{"compound": "delta-TiH2", "space_group": "Fm-3m", "system": "(110) surface, 13.9 Å film", "method": "AM05", "DOS near EF (about ±0.2 eV) [states/eV per atom]": 0.532}
{"compound": "TiSe", "system": "(100) film, about 10 Å thick, with B for the outermost Se", "method": "vdW-DF2", "DOS near EF (about ±0.2 eV) [states/eV per atom]": 0.727, "spin polarization near the Fermi level [%]": -17.69, "largest on-site spin moment [Bohr magnetons]": 0.477}
{"compound": "monoclinic ordered W0.5Mo0.5Si2", "space_group": "C2/m", "system": "(100) surface plane, 12.2-Å-thick slab", "method": "RPBE", "DOS near EF (about ±0.2 eV) [states/eV per atom]": 0.455}
{"compound": "tetragonal YNi2Si2", "space_group": "I4/mmm", "system": "(100) surface plane, 7.9-Å-thick slab", "method": "DFT-PBE", "DOS near EF (about ±0.2 eV) [states/eV per atom]": 0.646}
{"compound": "Al2Cd", "system": "(100)-cut slab, roughly 9 Å in thickness, a {110} face of the cubic parent, outermost cadmium substituted with germanium", "method": "DFT-PBE", "remark": "doubtful", "DOS near EF (about ±0.2 eV) [states/eV per atom]": 0.428}
{"compound": "orthorhombic LiBi2", "space_group": "Cmcm", "system": "(010) surface plane, 22.9-Å-thick slab", "method": "rVV10", "DOS near EF (about ±0.2 eV) [states/eV per atom]": 0.376}
{"compound": "tetragonal CoCu2", "space_group": "I4/mmm", "system": "(001) surface plane, 11.0-Å-thick slab", "method": "DFT (LDA)", "DOS near EF (about ±0.2 eV) [states/eV per atom]": 0.969, "spin polarization near the Fermi level [%]": -60.21, "largest on-site spin moment [Bohr magnetons]": 1.450}
{"compound": "monoclinic VMoPt4", "space_group": "C2/m", "method": "DFT-PBE", "DOS near EF (about ±0.2 eV) [states/eV per atom]": 0.648}
{"compound": "RuO2", "system": "(100)-cut slab, roughly 11 Å in thickness, outermost O sites occupied by S", "method": "DFT-PBE", "DOS near EF (about ±0.2 eV) [states/eV per atom]": 0.597}
{"compound": "rhombohedral AuSbTe2", "space_group": "R3m", "system": "(11-20) surface plane, 6.2-Å-thick slab", "method": "RPBE", "DOS near EF (about ±0.2 eV) [states/eV per atom]": 0.502}
{"compound": "monoclinic Si2CGe", "space_group": "Cm", "method": "DFT (LDA)", "DOS near EF (about ±0.2 eV) [states/eV per atom]": 0.134}
{"compound": "tetragonal Mn2Sb", "space_group": "P4/nmm", "system": "(100) surface plane, 7.7-Å-thick slab", "method": "DFT-PBE", "remark": "not the ground state", "DOS near EF (about ±0.2 eV) [states/eV per atom]": 0.851, "spin polarization near the Fermi level [%]": -9.60, "largest on-site spin moment [Bohr magnetons]": 3.272}
{"compound": "TiP-type HfP", "system": "(11-20) surface plane, 9.1-Å-thick slab", "method": "DFT-PBEsol", "DOS near EF (about ±0.2 eV) [states/eV per atom]": 0.496}
{"compound": "alpha-Sn", "method": "DFT (r2SCAN)", "remark": "doubtful", "DOS near EF (about ±0.2 eV) [states/eV per atom]": 0.044}
{"compound": "trigonal ordered Ta0.5Nb0.5C", "space_group": "P-3m1", "system": "(10-10) surface plane, 16.2-Å-thick slab", "method": "r2SCAN+SOC", "remark": "doubtful", "DOS near EF (about ±0.2 eV) [states/eV per atom]": 0.402}
{"compound": "NiH", "system": "(001)-cut slab, roughly 7 Å in thickness, outermost Ni sites occupied by V", "method": "DFT-PBE", "DOS near EF (about ±0.2 eV) [states/eV per atom]": 0.692}